GGA-PBEsol gives Zr2IrPtCu2Al2 (P-4m2) an average DOS within approximately ±0.2 eV of the Fermi level of 0.564 states/eV per atom.

HSE predicts that tetragonal HfTiSi (#129) has an average DOS within approximately ±0.2 eV of the Fermi level of 0.618 states/eV per atom, an isotropic shear modulus μ (Hill approximation) of 75.10 GPa, a Young's modulus (Voigt–Reuss–Hill average) of 192.6 GPa, an elastic modulus C11 of 196.8 GPa, an elastic modulus C12 of 123.8 GPa and an elastic modulus C13 of 96.98 GPa.

AM05 predicts that Ti2ZnN MAX phase (under biaxial strain of -1% in the (0001) plane) has an average DOS within approximately ±0.2 eV of the Fermi level of 0.581 states/eV per atom, a strain energy of 2.628 meV/atom and a mean in-plane normal stress in the tension-positive convention of -3.038 GPa.

LDA (VWN) predicts that trigonal Hf2SSeTe2 (#156) has an average DOS within approximately ±0.2 eV of the Fermi level of 0.222 states/eV per atom.

LDA gives monoclinic MoSnS2Se2 (#6) an average DOS within approximately ±0.2 eV of the Fermi level of 0.351 states/eV per atom.

BEEF-vdW gives InAl3 (C2/m) an average DOS within approximately ±0.2 eV of the Fermi level of 0.441 states/eV per atom and an average Fermi velocity of 12.20 10⁵ m/s.

MS2 gives MgZrPdCu (F-43m) an average DOS within approximately ±0.2 eV of the Fermi level of 0.757 states/eV per atom and an average Fermi velocity of 4.124 10⁵ m/s.

BEEF-vdW gives PtAu3 (P4/mmm) an average DOS within approximately ±0.2 eV of the Fermi level of 0.418 states/eV per atom and an average Fermi velocity of 7.506 10⁵ m/s.